DFT results

Experimentally, FeCo (Pm-3m) has a density of 8.23 g/cm³ (wairauite, calculated from X-ray cell). According to r2SCAN meta-GGA, B2 FeCo has a density ρ of 8.34 g cm⁻³, a formation energy with respect to competing phases of -21 meV atom⁻¹, a cohesion energy of 4.91 eV per atom and a Fermi-level density of states of 0.32 per eV per atom. According to DFT (PBE), LiBaNbS₄ (I4̄) has a computed minimum direct band gap of 1.80 eV. At the r2SCAN meta-GGA level, FeOsIr (Amm2) shows a ΔEf of 0.02 eV per atom. At the HSE06 hybrid DFT level, BaS₂O₇ (Imm2) shows a computed Eg of 6.86 eV.